MeOH adsorbed on dried amorphous SiO2, with strained, exposed Si and 1.4 free OH per nm², undissociated, 0.69 molecules/nm² by rev-vdW-DF2//r2SCAN+rVV10 (remark: the same calculation in r2SCAN+rVV10 missed its lab check; one small patch, and a learned potential made the glass; the surface is metastable, as it has a lower form) → binding energy to the surface (negative if bound) -1.19 eV
gas-phase dissociation AsH2Et → AsH2 + C2H5 by CCSD(T)//ωB97X-D3(BJ) (remark: not checked against measurements) → bond dissociation energy at 0 K 2.54 eV
dissociation of adsorbed CH$_3$CHCH into adsorbed CH$_3$CCH and H on Cu(111) by RPBE//rev-vdW-DF2 → E$_{TS}$ − E$_{IS}$, with the adsorbed reactant as initial state 1.07 eV
unsupported (111) nanosheet comprising 3 cationic layers of orthorhombic Pca21-Hf$_{0.5}$Zr$_{0.5}$O$_2$, polar axis along c, alternating Hf and Zr planes, 4 H$_2$O adsorbed per 45 Å² surface cell on each side by HSE06 on r2SCAN+rVV10 geometries (remark: not checked against measurements; some molecules are loosely bound and turn easily; sensitive to the arrangement of H; the k-mesh can miss a band edge) → bulk-based EA of the positively polarized surface 0.53 eV, electron affinity χ of the negatively poled surface, referenced to the bulk conduction band minimum 3.01 eV
O-site N dopant in amorphous InGaZnO (In/Ga/Zn = 3/1/2), parent site O, CN = 3: Ga (1.80 Å), In (2.07 Å), In (2.24 Å) by HISS (remark: a learned potential made the glass; not checked against measurements, and a related check on crystals missed; one site in one model) → incorporation energy of ½N$_2$ into the O vacancy (initial charge 0, final charge -1, Fermi energy at the CBM, negative if exothermic) 0.44 eV, incorporation energy of ½N$_2$ into the O vacancy (initial charge +2, final charge -1, Fermi energy at the CBM, negative if exothermic) 0.36 eV
clean ($\bar{1}$11) face of HfO$_2$ in the monoclinic phase, C atom (in C2H6N; bonded to 3 H and N; C-N 1.48 Å) of the adsorbed product of the step SiMe3(NMe2) → SiMe3* + NMe2*, at a coverage of 0.76/nm² by HSE06 ΔSCF on r2SCAN+rVV10 geometries (remark: not checked against measurements; the product may have lower forms) → ΔBE(C 1s) vs. C bonded to 3 H and 1 N in Me3SiNMe2(g) -0.42 eV
amorphous 1:1:2 indium-gallium-zinc oxide, In atom (bonded to 6 O; 3.73 Å from the defect) at an O vacancy holding one H (charge +1; as H on metal; the missing O was bonded to 1 In, 1 Ga and 2 Zn; nearest metals Zn at 1.9 Å, Zn at 1.9 Å, In at 2.3 Å, Ga at 2.9 Å and Ga at 3.6 Å) by HSE06 on r2SCAN geometries (remark: such values missed their lab check, which had only other elements; a learned potential made the glass) → ¹¹⁵In NMR quadrupolar coupling parameter C_Q -267 MHz
dissociative electron attachment to gas-phase GeBr$_2$ yielding Br⁻ and GeBr by CCSD(T)//ωB97X-D3(BJ) (remark: not checked against measurements) → 0 K thermochemical threshold energy 0.10 eV
clean tungsten (110) surface, reaction MoCl5 → MoCl4* + Cl* at a full inhibitor layer of acetic acid (bound by AcOH → C2H3O2* + ½ H2; 7.4 per nm²), less one molecule per cell,, surface cell area 1.48 nm², p = 10 Pa by transition-state theory on r2SCAN+rVV10 (remark: not checked against measurements; a product has no bond to the surface, and might desorb; each molecule is taken to wait as the bound ion; the inhibitors move aside, over an unknown barrier; with estimated vibrations) → log10 of the reverse rate constant in s⁻¹ at 400 °C 5.6
gaseous Mo(CO)2(PH3), name: dicarbonyl(phosphine)molybdenum by r2SCAN-D4//ωB97X-D3(BJ) (remark: not checked against measurements; a ground state's spin is unsure) → adiabatic ionisation energy 7.19 eV
gaseous Si2H3, name: disilenyl radical by B2GP-PLYP-D3(BJ)//ωB97X-D3(BJ) → adiabatic ionisation energy 7.44 eV, EA (adiabatic) 2.09 eV
interstitial F at the coincidence interface of Si-terminated NiSi2(111) with Ti-terminated TiN(111), most stable interstitial site, one solute atom per 0.88 nm², matched at 7:12 surface cells, rotated by 10.9°, TiN strained by -2.8% and -2.8% by r2SCAN meta-GGA (remark: not checked against measurements; an idealized interface, with no sites tried inside the TiN) → segregation energy relative to an interstitial site in bulk NiSi$_2$ (negative = favourable) -2.59 eV
amorphous 3:2:1 indium-gallium-zinc oxide, O atom (bonded to 3 In at 2.09 to 2.17 Å), pristine, quenched model 1 by LAK on r2SCAN geometries (remark: such values missed their lab check; a learned potential made the glass) → NQCC C_Q for ¹⁷O 3.20 MHz
amorphous In-Zn oxide (In:Zn = 1:5), O atom (bonded to 1 In and 3 Zn at 1.99 to 2.09 Å), defect-free, quenched sample 2 by r2SCAN with semicore states (remark: such values missed their lab check; a learned potential made the glass) → NQCC C_Q for ¹⁷O -2.95 MHz
BHOH* → BH* + OH* on Mo(321) by rev-vdW-DF2 → r(B···O) of the scissile bond in the transition structure 1.98 Å, rigid-slab imaginary frequency at the first-order saddle point, given as a positive number 340 1/cm, total net Bader charge of the adsorbed species in the TS geometry -1.06 e, zero-point energy correction to the forward activation energy -0.06 eV
an adatom of C on free-standing monolayer 1T-PtSe2 by r2SCAN+rVV10 (remark: depends on the cell's size; the same atoms are lower as another defect; not checked against measurements) → binding energy of the free neutral atom to the sheet (positive if bound) 3.41 eV
single gas-phase pair of neutral He and Mg atoms, lowest state found, a positive value means Mg is the positive end of the dipole by scalar-relativistic r2SCAN → electric dipole moment at an internuclear distance of 0.6 Å -2.92 D, electric dipole moment at an internuclear distance of 0.7 Å -3.03 D, electric dipole moment at an internuclear distance of 0.8 Å -3.19 D, electric dipole moment at an internuclear distance of 0.9 Å -3.39 D, electric dipole moment at an internuclear distance of 1 Å -3.58 D, electric dipole moment at an internuclear distance of 1.1 Å -3.72 D
gas-phase silyl group transfer between MoCl$_5$ and SiHCl$_3$ producing Mo(SiCl$_3$)Cl$_4$ and HCl by transition-state theory with Eckart tunneling on PBE0-D3(BJ)//ωB97X-D3(BJ) (remark: not checked against measurements) → log10(k$_∞$/cm³ molecule⁻¹ s⁻¹) at 100 °C -28.8, log10(k$_∞$/cm³ molecule⁻¹ s⁻¹) at 200 °C -26.0, log10(k$_∞$/cm³ molecule⁻¹ s⁻¹) at 300 °C -24.2, log10(k$_∞$/cm³ molecule⁻¹ s⁻¹) at 400 °C -22.9
adsorbate-free α-Al$_2$O$_3$(0001), etch step *Al + *OH + HCl(g) → *Al-Cl + H2O(g) (HCl turning OH into H2O; once the site has reacted with 1 HCl), lateral cell area of 1.37 nm² by HSE06-D3(BJ)//r2SCAN+rVV10 (remark: not checked against measurements) → pre-reaction adsorption energy, negative for a bound state -0.94 eV, reaction energy ΔE = E(separated products) − E(separated reactants) 0.59 eV, reaction energy from the separated reactants to the adsorbed products, before desorption -0.88 eV, desorption energy of the gaseous reaction product 1.47 eV
NH$_3$ loss from the weakly bound gas-phase complex BCl$_2$(NH$_3$)⁻ to give BCl$_2$⁻ by ωB97M-V//ωB97X-D3(BJ) (remark: not checked against measurements) → 0 K dissociation energy 0.23 eV
amorphous In-Zn-O with In:Zn = 1:3, In atom (neighbours O at 2.09, 2.14, 2.20, 2.21 and 2.41 Å; nearest metal Zn at 3.12 Å; 2.09 Å from the defect) at an O vacancy (charge +1; the missing O was bonded to 2 In and 2 Zn; nearest metals Zn at 1.8 Å, In at 2.1 Å, Zn at 2.2 Å, In at 2.9 Å and Zn at 3.0 Å) by LAK on r2SCAN geometries (remark: not checked against measurements; a learned potential made the glass; it may ionize in a larger cell; the isotropic part lacks core polarization; this form is never the stable one in HSE06) → ¹¹⁵In Fermi contact hyperfine coupling 1030 MHz, A$_{min}$(¹¹⁵In) (hyperfine principal value of smallest magnitude) 986 MHz, principal ¹¹⁵In hyperfine coupling constant of intermediate magnitude 989 MHz, largest-magnitude principal value of the ¹¹⁵In hyperfine tensor 1115 MHz
the aqueous reaction Si(NH2)3(NHSiF3) + H2O → SiF3(NH2) + Si(OH)(NH2)3, undissociated molecules at 1 mol/L in pure water, no explicit solvent by ωB97M-V/C-PCM//B3LYP-D4 (remark: checked against only a few measurements) → change in Gibbs energy on reaction at 25 °C -42.6 kJ mol⁻¹
wurtzite AlN with 25% Zn and 25% Zr on the cation sublattice, 0 GPa, one Al$_{24}$Zn$_{12}$Zr$_{12}$N$_{48}$ quasirandom supercell, lowest of the unconstrained ferroelectric switching paths found, 48 formula units by DFT-LDA (remark: not checked against measurements) → polarization reversal barrier 59.9 meV per formula unit
gaseous MoF3(NH2)⁻, quartet, anion of: amidotrifluoromolybdenum by ωB97X-D3(BJ) → highest Hirshfeld spin population among the fluorine atoms 0.11, Hirshfeld spin population on the NH2 ligand 0.06
NF3 adsorbed on bare Ti(0001), coverage 0.84 per nm², intact by r2SCAN+rVV10 (remark: the slab's magnetism is unchecked; the slab's magnetism is probably much exaggerated; at best metastable, as a reacted form is lower in r2SCAN+rVV10; some Bader basins are ill defined) → net Bader charge of the adsorbate -0.17 e
F_i in a-InGaZnO$_4$ (quench rate 270 K/ps), fluoride site in the -1 state, F–cation distances 1.98 Å (Ga) and 2.18 Å (In), E$_F$ at the CB edge, ref. ½F$_2$ by DD-PBE0 (remark: a learned potential made the glass; not checked against measurements; one site in one model) → formation energy in charge state -1 -3.78 eV
amorphous hydrogenated silicon nitride (SiN:H) with 20 atomic percent hydrogen (simulation cell Si$_{44}$N$_{62}$H$_{26}$), reaction Si-N + HF → Si-F + H-N of one molecule with one Si-N bond, single site chosen for a low-energy product: bond length 1.86 Å, Si under attack bound to 4 N, departing N bound to 3 Si with angles of 120° and 128° to that bond by rev-vdW-DF2 on r2SCAN+rVV10 geometries (remark: the same calculation in r2SCAN+rVV10 missed its lab check on reaction energies; the glass is a bond-switching model) → E(product) − E(empty glass) − E(free molecule) -1.48 eV
a Si dangling bond (backed by three Si) near the interface of HfO2/SiO2 on Si(001), 0.6 Å into the Si from interface 4, the lower (001) face of Si against SiO2, total charge 0, reaction: Si• + NH3 → Si-NH2 + H by r2SCAN+rVV10 + transition-state theory with a kT/h prefactor (remark: one path at one site in one model; the released atom ends up bonded, not free; the bonds that change differ from those named; not checked against measurements) → log10 k$_f$ (k$_f$ in s⁻¹, ZPE-corrected) at 125 °C -0.9, log10 k$_f$ (k$_f$ in s⁻¹, ZPE-corrected) at 400 °C 5.0
amorphous In-Ga-O with In:Ga = 1:1, O atom (of those within 4 Å) whose 1s level changes most at an O vacancy holding two H (charge 0) by LAK on r2SCAN geometries (remark: such values missed their lab check; a learned potential made the glass; some sites include a lasting rearrangement of the glass) → average absolute ¹⁷O quadrupole coupling constant C_Q for 4 sites 3.27 MHz, lowest absolute value of C_Q(¹⁷O) across 4 sites 2.81 MHz, largest absolute ¹⁷O quadrupole coupling constant C_Q among 4 sites 3.76 MHz, SD (1σ) of abs(C_Q) for ¹⁷O over 4 sites 0.50 MHz
Σ9 (221) symmetric tilt grain boundary about the [1$\bar{1}$0] axis in CsCl-type RuAl with Cu in place of Ru, 1.25 at/nm² of solute by r2SCAN + Landauer transport (remark: this method missed its lab check on pure metals' clean boundaries; may not be converged) → solute-induced increase in specific grain boundary resistance 0.217 fΩ m², specific resistance 1.07 fΩ m², mean reflection coefficient for electrons 59.5 %, Landauer conductance per unit area 0.5579 ×10¹⁵ S/m²
Ag on Ta's site in amorphous Ta50Si20N30, mean over sites by RPBE on r2SCAN geometries (remark: not checked against measurements; a learned potential made the glass) → formation energy of the substitutional atom, bulk Ag and Ta references 2.12 eV
the gas-phase insertion B(CH3)3 + SiH2 → CH3B(CH3)SiH2CH3 by CCSD(T)//ωB97X-D3(BJ) → molar reaction enthalpy Δ$_r$H at T = 298 K -191.9 kJ mol⁻¹